formula & space group & theory & result \\
\hline
monoclinic CsMnP$_4$O$_{12}$ & P2$_1$, monoclinic & r2SCAN+U shifted to the HSE06 gap & zero-frequency electronic refractive index 1.61; ε$_{inf}$ 2.60; n at 589 nm 1.63; Δn(λ → ∞) 0.059; double refraction for 589 nm light 0.070; V-number 42 \\
trigonal Sr$_2$CaS$_3$ & P-3m1, trigonal & r2SCAN + spin-orbit coupling & valence-band Δ$_{SO}$ 0.10 eV; energy separation of the spin-split valence bands 0.00 meV; valence-band spin-splitting constant 0.00 eV Å; conduction-band spin splitting Δ$_c$ 0.00 meV; spin-splitting parameter α of the conduction band 0.00 eV Å \\
tetragonal Ca$_2$MnCu$_3$Ge$_4$ & P-4m2, tetragonal & r2SCAN meta-GGA & Ca 3d projected DOS at the Fermi level (states/eV per Ca atom) 0.22; Mn 3d projected DOS at the Fermi level (states/eV per Mn atom) 0.41; Cu 3d projected DOS at the Fermi level (states/eV per Cu atom) 0.13; Ge 4s projected DOS at the Fermi level (states/eV per Ge atom) 0.041; Ge 4p projected DOS at the Fermi level (states/eV per Ge atom) 0.41 \\
orthorhombic Ni$_2$RuPt$_3$ & Cmmm, orthorhombic & r2SCAN meta-GGA & worst-axis ρ$_{0λ}$ 9.97 ×10⁻¹⁶ Ω m²; transport spin polarization -1 % \\
orthorhombic ScMgRh & Pnma, orthorhombic & r2SCAN meta-GGA & V/N 18.3 Å3/atom \\
NiAsTe4 & P2/m & r2SCAN+rVV10 & minimum nickel–tellurium bond distance d$_{min}$ 2.59 angstrom; minimum arsenic–tellurium bond distance d$_{min}$ 2.80 angstrom \\
rhombohedral ordered SnAs$_{0.5}$P$_{0.5}$ & R3m, rhombohedral & HSE06 hybrid DFT & calculated smallest direct gap 1.63 eV; calculated band gap with SOC 0.96 eV; calculated direct gap E$_g$,dir with spin-orbit coupling included 1.58 eV \\
orthorhombic Sr$_2$LaPd$_4$Ge$_4$ & Immm, orthorhombic & r2SCAN meta-GGA & 450 nm reflectance 38 %; 550 nm reflectance 53 %; 633 nm reflectance 54 %; 650 nm reflectance 54 % \\